Computed values

With PBEsol on HSE06 geometries, we obtain for H$_{i}$ in 4H-SiC (4H polytype, charge 0, spin 1/2, about C3v symmetry, nucleus: C with 4 Si at 1.88 to 1.89 Å, 3.83 Å from the atom with the most spin, mean of 3 alike) (remark: this charge is never the stable one) an isotropic ¹³C hyperfine coupling a of 17.6 MHz, an axial ¹³C hyperfine coupling b (A∥ = a + 2b) of 1.83 MHz and a net spin on the atom (in its Voronoi cell) of 0.019 electrons.